Formula, Case, Functional, Result
first intermediate of Si-O bond rupture by H2O aided by HF in Si(OH)2F-OSi(OH)3 (cluster representation of SiO2) in water, "3 further explicit waters, etchant at 1 mol/L, associative path; at this point: adduct", B3LYP-D4/C-PCM, r(Si–O_leaving) 1.714 Å
intermediate in the aqueous cleavage of the Si-O bond of Si(CH2CH2CF3)(CH3)2-OSiH3 (a cluster model of a silylated oxide or low-k film) by OH⁻, "3 further explicit waters, etchant at 1 mol/L, associative path; at this point: adduct", B3LYP-D4/C-PCM, r(Si–O_leaving) 1.848 Å
third transition state in the aqueous cleavage of the Si-O bond of SiF3-OHf(OH)3 (a cluster model of a silicate of Hf) by water (helped by H3PO4), "3 further explicit waters, etchant at 1 mol/L, associative path; at this point: Si-O forms", B3LYP-D4/C-PCM, r(Si–O_leaving) 1.769 Å; unsigned wavenumber of the imaginary mode 71 cm⁻¹; Si···O distance for the bond being formed 3.160 Å; ∠(incoming group···central atom–leaving group) 85 °
first intermediate in the aqueous cleavage of the Si-O bond of Si(OSi(OH)3)F2-OSi(OH)3 (a cluster model of SiO2) by water (helped by H3PO4), "3 further explicit waters, etchant at 1 mol/L, associative path; at this point: adduct", B3LYP-D4/C-PCM, r(Si–O_leaving) 1.635 Å
Si(OSiH3)(OH)2-OSiH3 cluster model of SiO2 at the third transition state of silicon–oxygen bond scission by HF2⁻ in water, "6 further explicit waters, etchant at 1 mol/L, associative path; at this point: Si-O breaks", B3LYP-D4/C-PCM, r(Si–O_leaving) 2.236 Å; unsigned wavenumber of the imaginary mode 118 cm⁻¹
second transition state in the aqueous cleavage of the Si-O bond of Si(OH)3-OC(O)CH3 (a cluster model of deposited SiO2) by acid hydrolysis with H3O⁺, "3 further explicit waters, etchant at 1 mol/L, associative path; at this point: Si-O breaks and H transfer", B3LYP-D4/C-PCM, r(Si–O_leaving) 2.288 Å; unsigned wavenumber of the imaginary mode 138 cm⁻¹
the second intermediate in the aqueous cleavage of the Si-O bond of SiF3-OH by H2PO4⁻, "3 further explicit waters, etchant at 1 mol/L, associative path; at this point: adduct", B3LYP-D4/C-PCM, r(Si–O_leaving) 1.848 Å
the second transition state in the aqueous cleavage of the Si-O bond of Si(OH)2F-OSi(OH)3 (a cluster model of SiO2) by water, "6 further explicit waters, in pure water, associative path; at this point: H transfer", B3LYP-D4/C-PCM, r(Si–O_leaving) 1.700 Å; unsigned wavenumber of the imaginary mode 176 cm⁻¹
the second intermediate in the aqueous cleavage of the Si-O bond of Si(OH)2-O in the ring Si(OH)2O(SiH2O)4 (a cluster model of SiO2) by H3PO4 with H3O⁺, "3 further explicit waters, etchant at 1 mol/L, its parts already together, associative path; at this point: adduct", B3LYP-D4/C-PCM, r(Si–O_leaving) 1.941 Å
first transition state in the aqueous cleavage of the Si-O bond of SiF3-OGa(OH)2(H2O) (a cluster model of a silicate of Ga) by HF with H3O⁺, "3 further explicit waters, etchant at 1 mol/L, its parts already together, associative path; at this point: Si-F forms", B3LYP-D4/C-PCM, r(Si–O_leaving) 1.575 Å; unsigned wavenumber of the imaginary mode 154 cm⁻¹; Si···F distance for the bond being formed 2.278 Å; ∠(incoming group···central atom–leaving group) 87 °
second transition state for Si–O bond breaking in aqueous SiGe etching by H2O with the aid of H3PO4 (cluster model Si(GeH3)3-OH), "3 further explicit waters, etchant at 1 mol/L, associative path; at this point: Si-O breaks and 2 H transfers", B3LYP-D4/C-PCM, r(Si–O_leaving) 2.360 Å; unsigned wavenumber of the imaginary mode 77 cm⁻¹
fourth transition state in the aqueous cleavage of the Si-O bond of SiF2-O in the ring SiF2O(SiH2O) (a cluster model of strained SiO2) by H3PO4, "3 further explicit waters, etchant at 1 mol/L, associative path; at this point: H transfer", B3LYP-D4/C-PCM, r(Si–O_leaving) 1.855 Å; unsigned wavenumber of the imaginary mode 434 cm⁻¹